crystal & symmetry & case & method & remark & result & measured \\
\hline
YSc7N8 & P2/m, No. 10 & - & revPBE & - & enthalpy of formation -1.95 eV per atom & - \\
TiNb4C2N3 & R-3m & at 5 GPa & GGA-PBE & - & unit-cell parameter a 3.101 Å; unit-cell edge length c 38.18 Å; theoretical density 7.606 g/cm3; mean distance to the closest neighbouring atom 2.187 Å; distance from nitrogen to the closest atom in its first coordination shell 2.194 Å; maximum distance from N to its first-shell neighbors 2.232 Å & - \\
AlIn & Pm-3m & - & GGA-PBE & - & computed energy band gap 0.00 eV & - \\
alpha-manganese telluride & P63/mmc, No. 194 & -3% uniaxial strain along [0001] & PET-OMat-S (machine-learned potential) & doubtful: it relaxed to a cell whose proportions differ from the given one's by over 8% & ΔE vs. the undeformed cell 3.720 meV per atom; uniaxial stress σ (positive in tension) -1.947 GPa & - \\
MnCoTe2 & P-3m1, No. 164 & - & GGA-PBE & doubtful & electronic density of states near the Fermi level (within about 0.2 eV) 0.975 states/eV per atom; average vF 3.051 10⁵ m/s; spin polarization around the Fermi energy -46.26 % & - \\
CaPbZr2O6 & I-42m, No. 121 & - & RPBE & - & hole effective mass (harmonic mean over directions) 1.337 m_0 & - \\
Pt7NiGe2Si6 & Pm, No. 6 & -1.6% uniaxial strain along [100] & SevenNet-0 (machine-learned potential) & - & volume 15.4 Å³ per atom & - \\
InAlAsSb & Pm, No. 6 & +0.75% uniaxial strain along [100] & B3PW91 & doubtful: the run may have ended in a false, metastable or unconverged electronic or spin state & computed minimum direct band gap 0.252 eV & - \\
GeO2 & C2/c & +0.8% biaxial strain in the (001) plane & GGA-PBE & - & unit-cell parameter a 9.315 Å; b lattice parameter 5.105 Å; unit-cell edge length c 9.237 Å; theoretical density 3.448 g/cm3; mean distance to the closest neighbouring atom 1.752 Å; distance from germanium to the closest atom in its first coordination shell 1.736 Å & unstrained GeO2 (α, tetragonal, P42/mnm): density = 6.239 g/cm³ (293 K) \\
Ga5P4As & I-4m2, No. 119 & - & LAK & - & volume 21.6 Å³ per atom & - \\
In2Ga2SeTe3 & Fmm2 & -0.75% biaxial strain in the (001) plane & PET-OMAD-S+D3(BJ) (machine-learned potential) & - & ΔE vs. the undeformed cell 0.817 meV per atom; average in-plane stress (σxx + σyy)/2 (tensile > 0) -0.677 GPa & - \\
CsCl-type iron rhodium & - & - & GGA-PBEsol & - & net magnetization 2.10 μB per atom & saturation moment per atom = 1.85 μB (CsCl-type, polycrystal, 52.0 at.% Rh; high-temperature ferromagnetic phase, extrapolated to 0 K, magnetization) \\